Ti3TaZn2 (space group P-3m1), keeping the Ti3TaSn2 lattice
functional: PBEsol
resistivity times mean free path, ρλ (along c): 11.09 10⁻¹⁶ Ω m²

LaAuZn3 (space group I4mm), keeping the SrAuZn3 lattice
functional: PBEsol
resistivity times mean free path, ρλ (along c): 15.42 10⁻¹⁶ Ω m²

La3MgN (space group P4/mmm), on the lattice of La3ZnN
functional: r²SCAN
resistivity times mean free path, ρλ (along c): 21.62 10⁻¹⁶ Ω m²

Ag2SbTe (space group P-6m2)
functional: r²SCAN
resistivity times mean free path, ρλ (along c): 9.667 10⁻¹⁶ Ω m²

Y2Pt2Te (space group P-6m2)
functional: r²SCAN
remark: doubtful: two programs disagree under PBEsol
resistivity times mean free path, ρλ (along c): 31.21 10⁻¹⁶ Ω m²

In2AlNSb2 (space group P3m1), at 4 GPa
functional: PBEsol
resistivity times mean free path, ρλ (along c): 83.21 10⁻¹⁶ Ω m²

SrCu2SiAs (space group I4mm), keeping the SrPd2SiAs lattice
functional: r²SCAN
resistivity times mean free path, ρλ (along c): 20.33 10⁻¹⁶ Ω m²

Ti2Si (space group P4/nmm)
functional: r²SCAN
resistivity times mean free path, ρλ (along c): 21.70 10⁻¹⁶ Ω m²
energy relative to the P-62m structure: 60.47 meV/atom

LaPt2Al2B (space group P4/mmm)
functional: r²SCAN
resistivity times mean free path, ρλ (along c): 24.22 10⁻¹⁶ Ω m²

V2MoAu (space group P4/mmm)
functional: PBEsol
remark: doubtful
resistivity times mean free path, ρλ (along c): 7.573 10⁻¹⁶ Ω m²

Hf2GaSi3 (space group R-3m)
functional: r²SCAN
resistivity times mean free path, ρλ (along c): 13.23 10⁻¹⁶ Ω m²

CaVB4 (space group P6/mmm)
functional: r2SCAN+rVV10
resistivity times mean free path, ρλ (along c): 19.40 10⁻¹⁶ Ω m²

NiCo2SiGe (space group P-6m2), at 12 GPa
functional: PBEsol
resistivity times mean free path, ρλ (along c): 14.96 10⁻¹⁶ Ω m²

PdAu2InSb2 (space group P-4m2)
functional: r²SCAN
resistivity times mean free path, ρλ (along c): 19.58 10⁻¹⁶ Ω m²

scandium monoselenide (space group P63mc)
functional: PBEsol
remark: doubtful: two programs disagree under PBEsol
resistivity times mean free path, ρλ (along c): 16.46 10⁻¹⁶ Ω m²

Y2InC (space group R-3m)
functional: r²SCAN
resistivity times mean free path, ρλ (along c): 34.79 10⁻¹⁶ Ω m²

AlRu (space group P4/mmm)
functional: r²SCAN
resistivity times mean free path, ρλ (along c): 5.546 10⁻¹⁶ Ω m²

CoAgSn4 (space group P4/mmm)
functional: PBEsol
resistivity times mean free path, ρλ (along c): 11.88 10⁻¹⁶ Ω m²

Hf2RuN3 (space group I4/mmm)
functional: r²SCAN
resistivity times mean free path, ρλ (along c): 73.55 10⁻¹⁶ Ω m²

CaRuAs (space group P-6m2)
functional: PBEsol
resistivity times mean free path, ρλ (along c): 24.55 10⁻¹⁶ Ω m²

MgYCu2Si2 (space group P-3m1)
functional: r²SCAN
resistivity times mean free path, ρλ (along c): 11.95 10⁻¹⁶ Ω m²

CaLaRu2Sn2 (space group P4mm)
functional: r²SCAN
resistivity times mean free path, ρλ (along c): 36.15 10⁻¹⁶ Ω m²

CaZnPtGe2 (space group I-4m2)
functional: r²SCAN
resistivity times mean free path, ρλ (along c): 14.91 10⁻¹⁶ Ω m²

ScNb2Ru3 (space group P4/mmm), on the lattice of YNb2Ru3
functional: PBEsol
resistivity times mean free path, ρλ (along c): 9.352 10⁻¹⁶ Ω m²

Au4CuIn (space group P3m1)
functional: r²SCAN
resistivity times mean free path, ρλ (along c): 13.42 10⁻¹⁶ Ω m²

PdNi2Al3 (space group P4/mmm)
functional: PBEsol
resistivity times mean free path, ρλ (along c): 9.533 10⁻¹⁶ Ω m²

Zn2SbTe (space group P-6m2)
functional: PBEsol
resistivity times mean free path, ρλ (along c): 33.01 10⁻¹⁶ Ω m²

SrCuPtSn2 (space group I-4m2)
functional: r²SCAN
resistivity times mean free path, ρλ (along c): 14.66 10⁻¹⁶ Ω m²

SrZnAgSn2 (space group I-4m2)
functional: r²SCAN
resistivity times mean free path, ρλ (along c): 29.60 10⁻¹⁶ Ω m²

Rh5Ir (space group P4/mmm)
functional: r²SCAN
resistivity times mean free path, ρλ (along c): 4.221 10⁻¹⁶ Ω m²

Zr2PtPdGe2 (space group P-6m2)
functional: PBEsol
resistivity times mean free path, ρλ (along c): 4.255 10⁻¹⁶ Ω m²

BaAgAl3 (space group I4mm)
functional: PBEsol
resistivity times mean free path, ρλ (along c): 20.89 10⁻¹⁶ Ω m²
Poisson's ratio (Hill average): 0.258
longitudinal speed of sound in a polycrystal: 4.722 km/s
transverse speed of sound in a polycrystal: 2.698 km/s
elastic Debye temperature: 315.0 K